Calculated properties

An O atom (bonded to 1 In, 1 Ga and 1 Zn; 3.57 Å from the defect) at an O vacancy holding one H (charge +1; as H on metal; the missing O was bonded to 1 In, 1 Ga and 2 Zn; nearest metals Ga at 1.9 Å, Zn at 2.3 Å, Zn at 2.4 Å, In at 2.5 Å and Zn at 3.2 Å) in InGaZnO₄ in the amorphous phase was studied in r²SCAN (remark: such values missed their lab check; a learned potential made the glass; the sign means little, as η is near 1), where its ¹⁷O QCC (C_Q) equals 4.86 MHz and its quadrupole asymmetry parameter η equals 0.94.